Simulation summary

SiCl$_3$F(ads) on Si-terminated WSi$_2$(112), tetragonal phase by detailed balance with unit sticking on optB88-vdW//rev-vdW-DF2 (remark: the same calculation in rev-vdW-DF2 missed its lab check on binding energies) => log10(k$_{des}$/s⁻¹) at 200 °C 11.4, log10(k$_{des}$/s⁻¹) at 300 °C 12.1, log10(k$_{des}$/s⁻¹) at 400 °C 12.6
O2 adsorbed on bare Rh(111), coverage 1.01 per nm², intact by RPBE => length of the shortest adsorbate-to-surface O-Rh bond 1.99 angstrom
fluorite-type cobalt disilicide, Zn-on-Co substitution paired with a vacant Co site (ZnCo–VCo), in the most stable geometry along its diffusion pathway by PBEsol (remark: not checked against measurements) => relaxation volume 2.2 Å3
SiCl$_2$CH$_2$CHCH$_2$ adsorption on Si-terminated MnP-type RhSi(011), axes ordered b < a < c by RPBE//rev-vdW-DF2 (remark: the same calculation in rev-vdW-DF2 missed its lab check; some starts fell apart, so it may be short-lived) => ΔE$_{form}$ (ref. CH$_4$(g), SiH$_4$(g), HCl(g), H$_2$(g)) 1.47 eV
CH3CH(C)OH adsorbed on Co(0001) by rev-vdW-DF2 (remark: this method missed its lab check) => formation energy taking CH$_4$(g), H$_2$O(g) and H$_2$(g) as reference states 2.62 eV
SiCl4 adsorbed on fluorinated monoclinic HfO2(-111), with 18.3 F per nm², coverage 0.76 per nm², intact by RPBE-D3//r²SCAN+rVV10 (remark: not checked against measurements; the surface is metastable, as it has a lower form) => ΔE$_{ads}$ (negative means binding) -0.37 eV
wurtzite-structure GaN with 33.3% of its cation sites occupied by Dy, cell relaxed to zero stress, single Ga$_{32}$Dy$_{16}$N$_{48}$ SQS, lowest-energy polarization inversion path found with no imposed uniformity, 48 f.u. by HSE06 on r²SCAN+rVV10 geometries (remark: 4f levels left out) => theoretical energy band gap (at the transition state) 2.62 eV
the first intermediate in the aqueous cleavage of the Si-N bond of Si(NH2)2(OH)-NH2 (a cluster model of silicon nitride) by HF, 3 further explicit waters, etchant at 1 mol/L, associative path; at this point: adduct by B3LYP-D4/C-PCM => length of the Si–N bond to the leaving group 1.749 angstrom, internuclear separation R(Si–F) of the new bond 1.717 angstrom, entering group–reaction centre–leaving group bond angle 92 degrees
diffusion of the Si vacancy along the coincidence interface of Si-terminated CoSi2(111) with bcc Ta(110), 5:8 interface supercell, azimuthal rotation 24.7°, misfit strain of 0.5% and -1.5% taken up by Ta by PBEsol (remark: the same calculation in r2SCAN missed its lab check; an idealized interface) => defect segregation energy with respect to bulk CoSi$_2$ (negative = bound) -1.59 eV
near-interface N-Si2 dangling bond in the Si$_3$N$_4$/Si(001) system, 1.6 Å into the amorphous Si3N4 from interface 1, total charge 0, reaction: N• + H2 → N-H + H by r²SCAN+rVV10 + transition-state theory with a kT/h prefactor (remark: one path at one site in one model; the bonds that change differ from those named; not checked against measurements) => common logarithm of the forward rate coefficient in s⁻¹, with zero-point correction, at 125 °C -1.2, common logarithm of the forward rate coefficient in s⁻¹, with zero-point correction, at 400 °C 4.8, log10(k$_{rev}$/s⁻¹) with zero-point energy correction at 125 °C 3.9, log10(k$_{rev}$/s⁻¹) with zero-point energy correction at 400 °C 7.8
loss of one Cl atom from adsorbed SiH$_2$Cl$_2$ to the Ir(111) surface, leaving SiH$_2$Cl* and Cl* by RPBE//rev-vdW-DF2 (remark: it probably has a faster way to split; only an estimate, as no saddle converged; a reactant or product has no intact minimum) => TS energy vs. gas-phase reactant 0.56 eV
an isolated pair of neutral Ga and Nb atoms, lowest electronic state found, relative to the separate atoms by scalar-relativistic r²SCAN (remark: not checked against measurements) => pair interaction energy at an interatomic distance of 2.2 Å -1.421 eV, pair interaction energy at an interatomic distance of 2.4 Å -2.049 eV
H$_2$O/O-terminated TiN(111), the O filling every site of the would-be next N layer, 1.08 intact molecules per nm² by rev-vdW-DF2 (remark: an idealized termination) => length of the shortest adsorbate-to-surface O-Ti bond 2.34 angstrom
clean molybdenum (110) surface, ordered monolayer of the thiol C11H24OS (R-SH → RS* + ½ H2, R = 11-hydroxyundecyl), surface density 4.77 molecules per nm², 1 in each cell by optB88-vdW on rev-vdW-DF2 geometries (remark: not checked against measurements) => SAM formation energy per molecule vs the unfunctionalized surface and gas-phase precursor (negative if exothermic) -3.70 eV
In$_2$O$_3$ with an amorphous structure, O atom (of a hydroxyl; neighbours In at 2.14 Å (which has 5 O), In at 2.25 Å (6 O); H at 0.989 Å; 0.99 Å from the defect) at interstitial H (charge +1; as a hydroxyl; nearest metals In at 2.7 Å, In at 2.7 Å, In at 2.8 Å, In at 3.1 Å and In at 3.3 Å) by LAK with a full core hole on r²SCAN geometries (remark: such values missed their lab check; a learned potential made the glass; includes a lasting rearrangement of the glass) => O K-edge onset energy relative to that of the same atom in the defect-free cell 1.92 eV, O K-edge absorption centroid shift relative to the same atom without the defect 1.28 eV
gaseous GaMe(CF3), name: methyl(trifluoromethyl)gallium by ωB97X-D3(BJ) => ZPE correction 1.324 eV
amorphous In-Ga-Zn-O (In:Ga:Zn = 4:1:1), O atom (bonded to 2 In and 1 Ga; 1.80 Å from the defect) at interstitial H (charge +1; as a hydroxyl; nearest metals Zn at 2.5 Å, In at 2.6 Å, Ga at 2.6 Å, In at 2.7 Å and In at 3.0 Å) by HSE06 on r²SCAN geometries (remark: such values missed their lab check; a learned potential made the glass) => electric quadrupole coupling constant C_Q of the O-17 nucleus -3.01 MHz
aqueous-phase hydrolysis by H2O of the Si–O bond of the SiO_xN_y model cluster SiF$_3$-OSi(NH$_2$)$_3$, extra explicit H2O: 3, medium: pure water, path: associative, not the lowest found by PBE0-D3(BJ)/SMD//B3LYP-D4 (remark: this method missed its lab check) => largest free energy barrier at 25 °C measured from the reactants or any preceding minimum 60.7 kJ mol⁻¹
amorphous In-Ga-O with In:Ga = 1:5, Ga atom (bonded to 4 O; 3.97 Å from the defect) at an O vacancy (charge +2; the missing O was bonded to 1 In and 3 Ga; nearest metals In at 2.0 Å, Ga at 2.2 Å, Ga at 2.4 Å, Ga at 2.8 Å and Ga at 3.3 Å) by LAK on r²SCAN geometries (remark: such values missed their lab check; a learned potential made the glass; includes a lasting rearrangement of the glass) => gallium-71 quadrupolar coupling C_Q 26.0 MHz
AlN (space group P63mc), ordered alloy with Ca on 1 of 8 Al sites, wurtzite structure, neutral Al7CaN8 cell of symmetry Cm by r2SCAN => volume change per Ca atom relative to the pure host 12.2 Å3
gas-phase reaction SiI4 + HF → SiFI3 + HI by r²SCAN-D4//PBE0-D3(BJ) (remark: not checked against measurements; the barrier from the reactants' complex may be much higher) => single-step enthalpy of the transition state relative to separated reactants at 298 K 108.9 kJ mol⁻¹
wurtzite GaN with Dy on 4.17% of the cation sites, stress-free, one quasi-random Ga46Dy2N48 cell by LDA (remark: not checked against measurements) => k$_t$^2 2.2 %
β-Si3N4(0001) with 6.0 OH and 6.0 NH per nm², full inhibitor layer of butanal (bound by butanal + H* → C4H9O*), 1.50 nm² cell, 6.0 molecules per nm² by HSE06-D3(BJ)//r²SCAN+rVV10 (remark: r2SCAN+rVV10 missed its lab check on layers' densities and losses; the slab has a lower form; this layer may not form) => average reaction energy per molecule -0.68 eV, re-adsorption reaction energy of the least strongly bound molecule -0.33 eV
gaseous Mn(MeCp), name: (methylcyclopentadienyl)manganese by B2GP-PLYP-D3(BJ)//ωB97X-D3(BJ) (remark: not checked against measurements) => vertical electron affinity (VEA) 0.43 eV, electron affinity (adiabatic) 0.76 eV, vertical electron detachment energy of the anion 1.22 eV
the gas-phase dissociative ionization e⁻ + InMe3(NCMe) → InMe3 + MeCN⁺ + 2 e⁻, NCMe: acetonitrile by PBE0-D3(BJ)//ωB97X-D3(BJ) (remark: not checked against measurements) => E$_{th}$ (thermochemical, 0 K) 12.22 eV
single interstitial Fe atom in a-SiO$_2$, averaged over the lowest-energy site in each cell by HSE06 on r²SCAN geometries (remark: not checked against measurements; a learned potential made the glass) => E(2+/1+) - E$_{VBM}$ 3.58 eV, E(1+/0) - E$_{VBM}$ 4.39 eV, acceptor ionization energy (0/1-) 6.36 eV
AlMe2(OiPr) adsorbed on Si(100)-(2×1), with one F on each dimer atom, 0.85 intact molecules per nm² by HSE06-D3//r²SCAN+rVV10 (remark: not checked against measurements; counts from the monomer, though the vapour can be largely dimers; at best metastable, as a reacted form is lower in r2SCAN+rVV10) => ΔE$_{ads}$ (negative means binding) -1.22 eV
substitutional N on the O site in amorphous In-Ga-O (In:Ga = 1:2), O site, d(O–Ga) = 1.90, 1.90, 1.97 Å and d(O–In) = 2.54 Å in the defect-free cell by HSE06 (relaxed in HSE06) (remark: a learned potential made the glass; not checked against measurements, and a related check on crystals missed; one site in one model) => donor ionization energy (1+/0) 1.07 eV, E$_{CBM}$ - E(0/1-) 1.93 eV, E(1+/1-) - E$_{VBM}$ 1.59 eV, E(1+/0) - E$_{VBM}$ 2.02 eV, acceptor ionization energy (0/1-) 1.16 eV
MoSi$_2$ (moly disilicide) (space group I4/mmm, no. 139), free-standing (101) slab, 0.59 nm thick,, 6 atomic layers, Si termination top and bottom, bulk-truncated d$_{12}$(Si–Mo) = 0.99 Å, ordered H adatoms (7.4 nm⁻²) on the top face only, 300 K, I ∥ [010], site-projected within atomic spheres by r2SCAN => proportion of the total ballistic conductance G$_{bal}$ in atomic plane 6 from the top (a plane of silicon) 10.1 %
MoP (molybdenum monophosphide) (space group P$\bar{6}$m2, no. 187), neutral vacant Mo site (VMo) by PBEsol on r²SCAN geometries (remark: not checked against measurements) => formation energy relative to bulk Mo 2.41 eV
fluorinated (0001)-oriented alpha-phase Al$_2$O$_3$, fluorine areal density 10.2×10¹⁴ cm⁻², reaction Al* + 3 F* + 2 HCOOH(g) → Al vacancy + AlF(HCOO)2(g) + 2 HF(g) at a top Al atom (originally bonded to 3 F and 3 O), rebuilt surface structure, A$_{cell}$ = 1.37 nm² by r²SCAN+rVV10 (remark: this method missed its lab check on which materials etch; the starting site has a lower form; the surface has many rebuilt forms, and lower ones may exist) => overall reaction energy, normalised to the number of atoms removed 4.49 eV
perovskite BaSnO3, (111) film at -2% biaxial strain, space group C2/c, pseudocubic axes a ≤ b ≤ c, single domain at 0 K and fixed strain by LDA (remark: not checked against measurements; its symmetry isn't settled) => average static permittivity ⟨ε$_s$⟩ 18.3, out-of-plane ε(0) 19.5, ε$_s$ along a 18.4, static κ along the b axis 18.4, c-axis static dielectric constant 18.1